transition-state theory on r²SCAN+rVV10 (no better than guessing on published processes) gives the initial uptake of tricarbonyl(trimethylenemethane)ruthenium after the inhibitor 3-hexyne (100 Pa; a layer with a one-molecule gap in each cell wherever it stays) on clean tungsten (110) versus OH-terminated amorphous SiO2 (4.1 OH/nm²) (precursor at 10 Pa) (remark: this method missed its lab check on sticking probabilities; first steps on ideal surfaces, not a film's selectivity; one patch of a glass that a learned potential made; the limits are for a further step that takes 1 s or no time; the reference surface relaxed to a lower form; the slab has a lower form; this approach missed its lab check on selectivity; uptake on W(110) is rough) a lower bound on log10 of the ratio of uptake rates, W(110) to SiO2, at 250 °C of 4.5, a lower bound on log10 of the ratio of uptake rates, W(110) to SiO2, at 350 °C of 3.5, an upper bound for the uptake rate on W(110) relative to that on SiO2, as log10, at 250 °C of 6.0 and an upper bound for the uptake rate on W(110) relative to that on SiO2, as log10, at 350 °C of 6.8.